First-principles data

Pb2SnTiO6 (space group Pmm2)
functional: MACE-MPA-0 (machine-learned potential)
ΔHf: -2.00 eV atom⁻¹

Cd2AsCl (space group No. 160)
functional: GGA-PBE
ΔHf: -0.40 eV atom⁻¹

TiWN2 (space group Pmm2)
functional: DFT-LDA
ΔHf: -1.47 eV atom⁻¹

VAgCaO4 (space group No. 63)
functional: PBE+U
ΔHf: -2.36 eV atom⁻¹

ordered InAs0.5Sb0.5 (space group No. 115)
functional: PET-MAD-S 1.6 (machine-learned potential)
ΔHf: 0.00 eV atom⁻¹

Sn2HgPb2Te5 (space group No. 99)
functional: PET-MAD-S 1.6 (machine-learned potential)
ΔHf: -0.18 eV atom⁻¹

WTaS2Se2 (space group No. 187)
functional: DFT-LDA
remark: doubtful: it includes the strain energy of another functional's geometry
ΔHf: -0.87 eV atom⁻¹

VCuNaO4 (space group No. 95)
functional: PBE+U
ΔHf: -1.79 eV atom⁻¹

ZnCuO2 (space group No. 160)
functional: GGA-PBE
ΔHf: -0.90 eV atom⁻¹

tantalum(V) oxide (Ta2O5) (space group No. 25)
functional: r²SCAN
remark: doubtful: it includes the strain energy of another functional's geometry
ΔHf: -3.05 eV atom⁻¹
lab value: Ta2O5 (phase not stated): formation enthalpy -486 kcal/mol (298 K)

PbZnTe2 (space group I4/mcm)
functional: PET-OMAD-S (machine-learned potential)
remark: doubtful
ΔHf: 0.06 eV atom⁻¹

BaSrHgBi2 (space group P3m1)
functional: PET-OMAD-S (machine-learned potential)
ΔHf: -0.70 eV atom⁻¹

Sc3B2N5 (space group No. 139)
functional: GGA-PBEsol
ΔHf: -0.59 eV atom⁻¹

Rh6MoNb (space group No. 187)
functional: GGA-PBEsol
ΔHf: -0.42 eV atom⁻¹

CsLuCuO3 (space group Imm2)
functional: GGA-PBE
ΔHf: -1.48 eV atom⁻¹

SnGeSi2O8 (space group C2/m)
functional: GGA-PBEsol
ΔHf: -2.21 eV atom⁻¹